With CHGNet 0.3.0 (machine-learned potential), we obtain for an ordered Cd0.5Zn0.5O(11-20) slab (R3m) (3.4 Å thick layer) a surface energy per unit area of 0.46 J m⁻².
With optB88-vdW, we obtain for a PdNiGe2(010) slab (Pmc2_1) (12.0 Å thick layer) (remark: doubtful: it includes the strain energy of another functional's geometry) a surface energy per unit area of 1.56 J m⁻².
Calculations on a FePt2Ni(110) slab (Pmmm) (4.3 Å thick layer) with PET-OMat-S (machine-learned potential) yield a surface energy per unit area of 1.66 J m⁻².
With LDA, we obtain for the (100) surface of Mo2Ga5 (P4/mbm) (4.6 Å film) (remark: doubtful: it includes the strain energy of another functional's geometry) a surface energy per unit area of 1.64 J m⁻².
With MACE-MPA-0 (machine-learned potential), we obtain for the (100) surface of In2AlP2Sb (Imm2) (10.5 Å film) a surface energy per unit area of 0.50 J m⁻².
With rigid-ion Morse (force field), we obtain for an ordered Sn0.5Ge0.5O2(010) slab (Cmmm) (9.8 Å thick layer) a surface energy per unit area of 1.95 J m⁻².
With WC, we obtain for a MnFe2CoNi2(001) slab (P2/m) (18.3 Å thick layer) (remark: doubtful: it includes the strain energy of another functional's geometry) a surface energy per unit area of 2.40 J m⁻².
With PET-OMat-S (machine-learned potential), we obtain for a Ta2NbC3(010) slab (Immm) (4.4 Å thick layer) a surface energy per unit area of 1.42 J m⁻².
Calculations on a Ta4WC5(010) slab (Immm) (8.8 Å thick layer) with PBEsol yield a surface energy per unit area of 1.80 J m⁻².
Calculations on a vacancy-ordered double perovskite Cs2SnCl6(110) slab (14.6 Å thick layer) with PBEsol yield a surface energy per unit area of 0.10 J m⁻².
With r2SCAN, we obtain for the (100) surface of Al3In (I4/mmm) (4.2 Å film) (remark: doubtful: it includes the strain energy of another functional's geometry) a surface energy per unit area of 0.75 J m⁻².
With PBE, we obtain for a HfO2(100) slab (Pca2_1) (10.5 Å thick layer) a surface energy per unit area of 1.18 J m⁻².
Calculations on a CoPtNi2Si4(100) slab (P2_1/m) (7.7 Å thick layer) with r²SCAN+rVV10 (remark: doubtful: it includes the strain energy of another functional's geometry) yield a surface energy per unit area of 2.05 J m⁻².
With rigid-ion Morse (force field), we obtain for an ordered Mg0.5Zn0.5O(11-20) slab (R-3m) (7.5 Å thick layer) a surface energy per unit area of 1.98 J m⁻².
With PBEsol, we obtain for a Sb2Te3(010) slab (Immm) (12.5 Å thick layer) a surface energy per unit area of 0.24 J m⁻².
With PBEsol, we obtain for a Cs4CdAsP(11-20) slab (R3m) (9.3 Å thick layer) a surface energy per unit area of 0.23 J m⁻².
Calculations on a zinc-blende MgSe(110) slab (F-43m) (10.5 Å thick layer) with MACE-MPA-0+D3(BJ) (machine-learned potential) yield a surface energy per unit area of 0.65 J m⁻².
With LAK, we obtain for a 6H-ZnS(10-10) slab (10.9 Å thick layer) (remark: doubtful: it includes the strain energy of another functional's geometry) a surface energy per unit area of 0.95 J m⁻².
Calculations on a L11 NiCu(11-20) slab (R-3m) (3.8 Å thick layer) with PET-OMat-S (machine-learned potential) yield a surface energy per unit area of 2.14 J m⁻².
Calculations on an A-La2O3(0001) slab (12.1 Å thick layer) with PBE yield a surface energy per unit area of 0.67 J m⁻².
Calculations on an InAlAsBi(11-20) slab (R3m) (20.1 Å thick layer) with PBE yield a surface energy per unit area of 0.40 J m⁻².
With PBEsol, we obtain for a CaHfPt2(010) slab (Amm2) (6.8 Å thick layer) (remark: doubtful: it includes the strain energy of another functional's geometry) a surface energy per unit area of 1.52 J m⁻².
Calculations on a TaN(11-20) slab (P-6m2) (4.4 Å thick layer) with r2SCAN (remark: doubtful: it includes the strain energy of another functional's geometry) yield a surface energy per unit area of 3.54 J m⁻².
Calculations on an Au(111) slab (18.8 Å thick layer) with CHGNet 0.3.0 (machine-learned potential) yield a surface energy per unit area of 0.36 J m⁻². Experimentally, Au (Fm-3m) has a mean surface energy of 1.4 J/m² (solid-vapor).